Task: estimate the r²SCAN result for the orthorhombic Pd5Ni4(001) surface [Immm] (10.8 Å film).
Answer: specific surface energy 2.14 J/m²

Task: estimate the r²SCAN result for the hexagonal Mn2Ge(10-10) surface [P63/mmc] (14.2 Å film) (remark: doubtful: it includes the strain energy of another functional's geometry).
Answer: specific surface energy 1.18 J/m²

Task: estimate the r2SCAN+SOC result for the orthorhombic La2WN4(001) surface [Fddd] (13.1 Å film) (remark: doubtful: it includes the strain energy of another functional's geometry).
Answer: specific surface energy 1.03 J/m²

Q: What does HISS give for the rhombohedral NiF3(11-20) surface [R-3] (12.0 Å film) (remark: doubtful: it includes the strain energy of another functional's geometry)?
A: The specific surface energy is 0.03 J/m².